First-principles data

M′-type SmTaO4 was studied in r2SCAN, where its average Sm Bader charge equals 2.27 e, its average Ta Bader charge equals 2.97 e and its average O Bader charge equals -1.31 e.
Re2P5 [P-1, triclinic] was studied in r2SCAN shifted to the HSE06 gap, where its refractive index at 23° from [001] at a wavelength of 589 nm equals 4.41, its n(589 nm) at 8° from the a axis equals 4.60 and its n(589 nm) at 33° from the b axis equals 4.64.
Within r2SCAN, Ag2Au3Ga [C2/c, monoclinic] is found to have an elastic constant C44 of 21.9 GPa, an elastic constant C55 of 40.0 GPa, an elastic constant C66 of 14.9 GPa, an elastic constant C15 of -5.2 GPa, an elastic constant C25 of 23.2 GPa and an elastic constant C35 of 6.7 GPa.
LaAu2O4 [C2/c] was studied in HSE06, where its largest unsigned sphere-projected magnetic moment among gold sites equals 0.49 Bohr magnetons and its largest unsigned sphere-projected magnetic moment among oxygen sites equals 0.12 Bohr magnetons.
FeP3O9 [P-1, triclinic] was studied in r2SCAN+U, where its number of electrons in occupied 3d states per Fe atom equals 5.6, its centroid of the occupied Fe 3d PDOS (E_VBM = 0) equals -6.21 eV, its number of electrons in occupied 3p states per P atom equals 1.1, its centroid of the occupied P 3p PDOS (E_VBM = 0) equals -6.11 eV, its number of electrons in occupied 2p states per O atom equals 5.0 and its centroid of the occupied O 2p PDOS (E_VBM = 0) equals -3.43 eV.
Mn4NiAuN2 [P-6m2, hexagonal] was studied in r2SCAN, where its abs(CQ) for N equals 0.477 MHz and its maximum nitrogen nuclear quadrupole resonance (NQR) frequency equals 0.393 MHz.
Sr2Ir4Sn3Sb [P-4m2, tetragonal] was studied in r2SCAN, where its formation energy from the elements equals -0.5 eV atom⁻¹.
Ba2CeUAs4 [P2/m, monoclinic] was studied in r2SCAN+rVV10, where its magnitude of the spin contribution to the cerium magnetic moment in the presence of SOC equals 0.65 Bohr magnetons and its magnitude of the spin contribution to the uranium magnetic moment in the presence of SOC equals 1.71 Bohr magnetons.